Calculated properties

Q: What does r2SCAN+rVV10 give for a (001) thin film of AlN (about 10 Å thick, with In for the outermost Al)?
A: The E_vac − E_CBM is 1.6 eV.

Task: estimate the DFT (PBE) result for the GaAl₃N₃P(11-20) surface in P3m1 (6.6 Å film).
Answer: E_vac − E_CBM 3.8 eV

Task: estimate the DFT (PBE) result for the Si(001) surface in C2/m (11.1 Å film, hydrogen-capped).
Answer: E_vac − E_CBM 3.9 eV

Task: estimate the DFT (PBE) result for the (001) surface of scheelite-type CaMoO4 in I41/a (5.8 Å film).
Answer: E_vac − E_CBM 3.8 eV

Task: estimate the MS2 result for a (110) thin film of GaAs (about 8 Å thick, with N for the outermost As).
Answer: E_vac − E_CBM 5.0 eV

Task: estimate the LAK result for an ultrathin sheet of GeSb₂Te₄ (remark: doubtful).
Answer: E_vac − E_CBM 4.5 eV

Q: What does PBE0@PBE give for an ultrathin sheet of WSSe in Pm (1 layer) (remark: doubtful)?
A: The E_vac − E_CBM is 2.6 eV.

Task: estimate the HSEsol result for a sheet of ZrTiSeS3O2 (remark: doubtful).
Answer: E_vac − E_CBM 4.2 eV

Task: estimate the DFT (PBE) result for the (100) surface of orthorhombic MgSiN2 in Pna21 (13.2 Å film).
Answer: E_vac − E_CBM 2.5 eV

Q: What does RPBE give for a neutral Te-on-Se antisite (3-fold site) in a sheet of GeSb2Se2Te2 (28-atom cell) (remark: doubtful)?
A: The E_vac − E_CBM is 5.1 eV.

Task: estimate the DFT (PBEsol) result for the KTlBr₂(11-20) surface in P-3m1 (6.8 Å film).
Answer: E_vac − E_CBM 2.5 eV

Task: estimate the revPBE+D3 result for the (11-20) surface of Ga2InAsSb2 in P3m1 (4.3 Å film).
Answer: E_vac − E_CBM 3.4 eV